DFT results

## monoclinic HfO2, (H_i–Sn_Hf) defect complex, spin state with total moment 0 μB for defect charge -1 and 1 μB for defect charge -2, metastable form of the defect at charge -2
DD-r2SCAN results
remark: one charge is never the lowest (negative U); the pair isn't bound at some charges; the host also self-traps holes; such values missed their lab check
emission FWHM at 0 K for hole capture in charge state -2: 0.63 eV

## reaction 2 Al(CH3)3(g) + 1/2 [NiCl2]2(g) → Ni(s) + 2 Al(CH3)2Cl(g) + 2 CH3(g)
RPBE//rev-vdW-DF2 results
remark: this method missed its lab check, putting depositions too far uphill
ΔEel for the reaction: 0.41 eV
reaction free energy at 200 °C with each gas at 1 bar: -0.62 eV
reaction free energy at 300 °C with each gas at 1 bar: -0.80 eV
reaction free energy at 400 °C with each gas at 1 bar: -0.98 eV